## MgY₄ScIr₂ [R3̄m, rhombohedral]
PET-OMat-S (machine-learned potential) results
elastic constant C44: 23.09 GPa
Poisson's ratio (Hill average): 0.363
longitudinal speed of sound in a polycrystal: 3.805 km/s
transverse speed of sound in a polycrystal: 1.765 km/s
elastic Debye temperature: 209.0 K